Calculated properties

Formula; Space group; System; Theory; Result
Al3Zn; Pm-3m; (111) surface, 11.6 Å film; PBE; workfunction 4.06 eV
LiAgCl2; I41/amd; Ni substituting for Ag, 1 in 8; LDA; "M_tot per cell 0.999 μ_B; largest local spin magnetic moment μ_spin 0.809 μ_B"